We ran transition-state theory on optB88-vdW//r2SCAN+rVV10 on the reaction O-H* + RuCpEt(CO)2 → O-Ru(C5H5)(CO)2* + C2H6 (RuCpEt(CO)2 = dicarbonyl(cyclopentadienyl)(ethyl)ruthenium) at a full inhibitor layer of (dimethylamino)trimethylsilane (bound by SiMe3(NMe2) + H* → SiC3H9* + C2H7N; 2.8 per nm²) on amorphous SiO2 with 4.1 OH/nm² (supercell area 1.45 nm², p_gas = 10 Pa) (remark: not checked against measurements; from a constrained structure, not a true saddle; one patch of a glass that a learned potential made; the final products' energy is unknown; the slab has a lower form; with estimated vibrations) and found that its log10 of the site-normalized net reaction rate in s⁻¹ at 150 °C, with competing channels neglected is -37.0, its log10 of the site-normalized net reaction rate in s⁻¹ at 250 °C, with competing channels neglected is -30.2 and its log10 of the site-normalized net reaction rate in s⁻¹ at 350 °C, with competing channels neglected is -25.5.